LC-ωPBE-D3(BJ)/SMD//B3LYP-D4 predicts that aqueous Si–O hydrolysis (cluster: Si(OSiH3)(OH)F-OSiH3, model for: SiO2, reagent: H2O, assisting species: NH3) (microsolvated by 3 extra waters, 1 mol/L etchant, associative route) (remark: this method missed its lab check; the change with temperature is unreliable) has a log₁₀(k_TST/s⁻¹) per bond (80 °C, [etchant] = 1 M) of 3.7. ωB97M-V/C-PCM//B3LYP-D4 gives the aqueous cleavage of the In-N bond of InCl2(H2O)-NHIn(OH)2(H2O) (a cluster model of InN) by HCl (3 further explicit waters, etchant at 1 mol/L, its parts already together, a path on which the metal first binds the new group) (remark: this method missed its lab check; the change with temperature is unreliable; the metal has fewer neighbors than in many solids, so may react far more easily than its film; the metal may hold too few waters; ωB97M-V's barriers on metals are below measured ones; forms with a further bridge, which can be much lower, were left out) a log₁₀(k_TST/s⁻¹) per bond (80 °C, [preassociated etchant] = 1 M) of 2.4. PBE0-D3(BJ)/SMD//B3LYP-D4 predicts that the In-N bond cleavage of In(OH)F(H2O)-NHIn(OH)2(H2O) by aqueous H2O2 on a path conserving the O-O bond of H2O2, with In(OH)F(H2O)-NHIn(OH)2(H2O) a cluster model of InN (3 additional explicit waters, etchant concentration 1 mol/L, via initial coordination of the entering group to the metal) (remark: this method missed its lab check; the change with temperature is unreliable; the metal has fewer neighbors than in many solids, so may react far more easily than its film; the metal may hold too few waters; ωB97M-V's barriers on metals are below measured ones; forms with a further bridge, which can be much lower, were left out) has a log₁₀(k_TST/s⁻¹) per bond (80 °C, [etchant] = 1 M) of 3.6. DLPNO-CCSD(T)/CBS//B3LYP-D4 plus ωB97M-V/SMD solvation predicts that Si-N bond scission by aqueous H3PO4 in Si(OH)3-NHSiH3 (a model cluster for Si3N4) (no extra explicit waters, [etchant] = 1 mol/L, by an associative mechanism) (remark: this method missed its lab check; the change with temperature is unreliable; ωB97M-V's Si-N barriers are far below those from measured etch rates) has a log₁₀(k_TST/s⁻¹) per bond (80 °C, [etchant] = 1 M) of 6.2 and a log₁₀(k_TST/s⁻¹) per bond (160 °C, [etchant] = 1 M) of 5.7. ωB97M-V/C-PCM//B3LYP-D4 predicts that hydrolytic Si–N scission mediated by aqueous HF in a Si(NH2)3-NH2 cluster representing silicon nitride (microsolvated by 3 extra waters, 1 mol/L etchant, associative route) (remark: this method missed its lab check; the change with temperature is unreliable; another of the molecules may react from a side branch more easily; ωB97M-V's Si-N barriers are far below those from measured etch rates) has a log₁₀(k_TST/s⁻¹) per bond (80 °C, [etchant] = 1 M) of 6.2. PBE0-D3(BJ)/SMD//B3LYP-D4 predicts that H3O⁺-assisted cleavage of the Sc–N bond by HF in water for the Sc(OH)2(H2O)-NHSc(OH)2(H2O) cluster model of ScN (3 extra explicit H2O, [preassociated etchant] = 1 M, via initial coordination of the entering group to the metal) (remark: this method missed its lab check; the change with temperature is unreliable; the metal has fewer neighbors than in many solids, so may react far more easily than its film; the metal may hold too few waters; ωB97M-V's barriers on metals are below measured ones; forms with a further bridge, which can be much lower, were left out) has a log₁₀(k_TST/s⁻¹) per bond (80 °C, [preassociated etchant] = 1 M) of 6.4. r2SCAN-D4/SMD//B3LYP-D4 predicts that the aqueous oxidation of the In-Sb bond of In(OH)2(H2O)-SbH2 (a cluster model of InSb) by Br2 (3 further explicit waters, etchant at 1 mol/L, multistep oxidation) (remark: this method missed its lab check; the change with temperature is unreliable; the metal has fewer neighbors than in many solids, so may react far more easily than its film; the metal may hold too few waters; ωB97M-V's barriers on metals are below measured ones) has a log₁₀(k_TST/s⁻¹) per bond (80 °C, [etchant] = 1 M) of 8.2. r2SCAN-D4/SMD//B3LYP-D4 gives Si-O bond breaking by F⁻(aq) in a cluster model of hydrogen silsesquioxane (SiH2(OSiH3)-OSiH3) (microsolvated by 3 extra waters, 1 mol/L etchant, associative route) (remark: this method missed its lab check; the change with temperature is unreliable; rough, as its top isn't a saddle) a log₁₀(k_TST/s⁻¹) per bond (80 °C, [etchant] = 1 M) of 2.3.